DFT results

| Crystal | System | Functional | Remark | Quadrupole coupling C_Q of ¹⁷O [MHz] |
|---|---|---|---|---|
| amorphous InGaZnO4 | O atom (bonded to 2 In, 1 Ga and 1 Zn; 3.60 Å from the defect) at interstitial H (charge -1; as a hydroxyl; nearest metals Zn at 2.2 Å, Ga at 2.2 Å, Ga at 2.6 Å, Zn at 2.8 Å and In at 3.1 Å) | HSE06 on r²SCAN geometries | such values missed their lab check; a learned potential made the glass; metals trap two of the electrons, and in HSE06 such forms are almost never as stable as charge +1; includes a lasting rearrangement of the glass | 3.34 |